First-principles data

## hexagonal AlCNbTi (P-6m2)
PET-OMAD-S (machine-learned potential) results
elastic constant C44: 113.8 GPa
Poisson's ratio (Hill average): 0.210
longitudinal speed of sound in a polycrystal: 7.307 km/s
transverse speed of sound in a polycrystal: 4.428 km/s
elastic Debye temperature: 605.6 K

## tetragonal ordered Ga₀.₂Al₀.₈P (I-4m2)
GFN1-xTB (tight binding) results
elastic constant C44: 48.44 GPa
Poisson's ratio (Hill average): 0.265
Vickers hardness (empirical estimate): 5.648 GPa
longitudinal speed of sound in a polycrystal: 6.766 km/s
transverse speed of sound in a polycrystal: 3.829 km/s
elastic Debye temperature: 454.9 K